We ran DFT-r2SCAN on Ca/Ti co-substituted wurtzite GaN with cation-site fractions of 8.33% Ca and 8.33% Ti ((0001) film at 0% biaxial strain, one quasi-random Ga40Ca4Ti4N48 cell) (remark: not checked against measurements) and found that its thickness-mode electromechanical coupling coefficient kt² is 3.3 %.
When Li/Ti co-substituted wurtzite GaN with cation-site fractions of 8.33% Li and 16.7% Ti (stress-free, one quasi-random Ga36Ti8Li4N48 cell) is calculated with DFT (LDA) (remark: not checked against measurements), the thickness-mode electromechanical coupling coefficient kt² is 3.7 %.